Calculated properties

| compound | symmetry | system | theory | remark | result |
|---|---|---|---|---|---|
| CH3C(CH)CC(CH2)CH3(ads) on Ru(10-11) | - | - | rev-vdW-DF2 | - | net Bader charge on the adsorbate -0.88 e; work function change on adsorption (one adsorbate per 0.93 nm²) -1.07 eV; highest harmonic wavenumber of the adsorbate 3042 cm-1 |
| a free-standing (101) film of 5 cation layers cut from tetragonal (P42/nmc) Hf0.5Zr0.5O2 | - | indexed on a 3.6 × 3.6 × 5.2 Å cell, Hf and Zr in alternate planes, with 2 H2O taken up on each face per 45 Å² cell | r2SCAN+rVV10 | not checked against measurements; it may have no barrier to the lower form; sensitive to the arrangement of H; only metastable | mean bond length in cation layer 1 (counted from the face with the higher vacuum level) 2.121 Å; mean bond length in cation layer 2 (counted from the face with the higher vacuum level) 2.135 Å; mean bond length in cation layer 3 (counted from the face with the higher vacuum level) 2.143 Å; mean bond length in cation layer 4 (counted from the face with the higher vacuum level) 2.138 Å; mean bond length in cation layer 5 (counted from the face with the higher vacuum level) 2.116 Å |
| Mo(110), with half a layer of O in threefold hollows (2×1) | - | surface Mo atom (bonded to H, O and 10 Mo; 1.1 Å below the adsorbate-free surface's top heavy atom) beside intact adsorbed SiH3(NiPr2), coverage 0.89 per nm² | RPBE ΔSCF on r2SCAN+rVV10 geometries | its lab check passed, but had no case like this; at best metastable, as a reacted form is lower | core-level Mo 3d5/2 binding energy (from the Fermi level, calibrated to one measured line) 227.99 eV; core-level Mo 3d5/2 binding-energy shift (relative to the substrate's own line) 0.10 eV |
| pristine TiN(100) | - | ordered monolayer of the thiol C10H5F17S (R-SH → RS* + ½ H2, R = 1H,1H,2H,2H-perfluorodecyl), 1-molecule cell, 2.8 molecules/nm² | r2SCAN+rVV10 on rev-vdW-DF2 geometries | this kind of calculation missed its lab check; such changes were mostly too negative | change in work function on coating 1.68 eV |
| β-Si3N4(0001), surface coverage 6.0 NH2 nm⁻² and 6.0 NH nm⁻² | - | reaction N-H* + Ti(NMe2)4 → N-Ti(NMe2)3* + HNMe2 (first ligand exchange), 1.50 nm² surface cell | HSE06-D3(BJ)//r2SCAN+rVV10 | not checked against measurements; includes a rearrangement after desorption | desorption energy of the gaseous product -0.38 eV |
| C2F4 on the (101) face of low-cristobalite SiO2 bearing 4.9 single silanol groups per nm² | - | coverage 0.61 per nm², reacted: C2HOF4 (with OH from the surface, on Si) | r2SCAN+rVV10 | this method missed its lab check; other products may be lower | reactive adsorption energy from the gas (negative if exothermic) -0.84 eV |
| non-crystalline InGaZnO4 | - | Ga atom (with a share of the trapped electrons; neighbours O at 1.86, 1.90 and 1.94 Å; nearest metal Ga at 2.46 Å; 5.19 Å from the defect) at an O vacancy holding one H (charge -1; as H on metal; the missing O was bonded to 2 In and 2 Zn; nearest metals In at 2.0 Å, Zn at 2.0 Å, In at 2.5 Å, Zn at 2.8 Å and Ga at 3.6 Å) | r2SCAN ΔSCF | not checked against measurements; a learned potential made the glass; it may ionize in a larger cell; metals trap two of the electrons, and in HSE06 such forms are almost never as stable as charge +1; without the cell's charged background, about 0.2 eV higher per unit of positive charge | core-level Ga 2p binding-energy shift (relative to its element's mean in the defect-free film) -0.81 eV |
| D022 Al3Ti(112) / 4 atomic planes of hcp Ru(0001) / D022 Al3Ti(112) junction | - | stack listed bottom to top, 3:13:3 surface unit cells, maximum strain 2.6%, twist between close-packed rows of successive crystals 19° then 19°, leads twinned | r2SCAN + Landauer transport | this method missed its lab check on sharp joins of pure metals; an idealized interface; it has moments that may be an artifact | specific resistance 2.76 fΩ m²; mean electron reflection probability 58.7 %; Landauer conductance per area 0.2130 ×10¹⁵ S/m² |
| orthorhombic Mo3CoB3 | #63 | relaxed using the r2SCAN functional, a the shortest axis and c the longest | PBEsol + Boltzmann transport with a constant mean free path | the same calculation in r2SCAN missed its lab check; a component's sign depends on the scattering that is assumed | ordinary weak-field Hall coefficient at 295 K (negative if electron-like) (field along a) 1.61 ×10⁻¹⁰ m³/C; ordinary weak-field Hall coefficient at 295 K (negative if electron-like) (field along b) 0.263 ×10⁻¹⁰ m³/C; ordinary weak-field Hall coefficient at 295 K (negative if electron-like) (field along c) -1.55 ×10⁻¹⁰ m³/C; ordinary weak-field Hall coefficient at 295 K (negative if electron-like) (averaged over directions) 0.107 ×10⁻¹⁰ m³/C |
| isolated Sr⁰–I⁰ atom pair | - | lowest electronic state found, unrestricted calculation | scalar-relativistic Hartree-Fock | unlike r2SCAN's | net number of unpaired spins (0.6 Å apart) 3 |
| the reaction HfNCl2* → HfNCl* + Cl* on Hf/N-terminated HfN(100) | - | - | r2SCAN+rVV10//rev-vdW-DF2 | the same calculation in rev-vdW-DF2 missed its lab check; the program warned about an electronic state | activation barrier from the adsorbed reactant 0.95 eV |
| NbAl3 | I4/mmm | O trapped at a vacancy of Al, the lowest of the inequivalent Al sites, O next to 4 Al and 1 Nb | RPBE on rescaled r2SCAN geometries | not checked against measurements; includes the vacancy's move to another kind of site | binding energy of interstitial O to the vacancy (positive if they attract, without zero-point energy) 0.56 eV; binding energy of interstitial O to the vacancy (positive if they attract, with zero-point energy from r2SCAN) 0.55 eV |
| isolated Ta atom on defective free-standing ML 1H-NbS2 (one V_S, upper S sublayer) | - | as adsorbed, incident from above | rev-vdW-DF2 | - | Bader charge of Ta 0.77 e; Hirshfeld moment of Ta 0.00 μB; net spin moment 0 μB; shortest Ta-S distance 2.36 Å; shortest Ta-Nb distance 2.67 Å |
| gaseous Mo(NtBu)2(NMe2)2 | - | name: bis(tert-butylimido)bis(dimethylamido)molybdenum | ωB97M-V//ωB97X-D3(BJ) | not checked against measurements | vertical ionization energy 7.07 eV; adiabatic ionization energy 6.91 eV; adiabatic electron affinity 0.53 eV; anion vertical detachment energy 1.51 eV |
| cubic ZnSe (zinc selenide) | #216 | Na in an interstitial site at the coherent twin boundary with (111) twin plane, ortho-twin, in the +1 charge state | DFT (r2SCAN) | not checked against measurements | segregation energy (on the lowest site in the fault, negative if bound, from the side of the polar fault on which the guest's energy is lower) -0.319 eV |
| cubic Si (silicon) | #227 | rhodium replacing silicon at the Shockley partial of 30° character, Burgers vector 1/6⟨112⟩, line along ⟨110⟩, glide plane (111), core structure: glide set, with its core atoms paired along the line, one defect per 15.4 Å of line | HSE06 on r2SCAN geometries | the same calculation in r2SCAN missed its lab check | binding energy to the dislocation (positive if they attract, Fermi level at mid-gap, charge -1 at the core and +1 in the bulk) 0.80 eV; binding energy to the dislocation (positive if they attract, charge +1) 0.22 eV; binding energy to the dislocation (positive if they attract, charge 0) 0.64 eV; binding energy to the dislocation (positive if they attract, charge -1) 1.11 eV |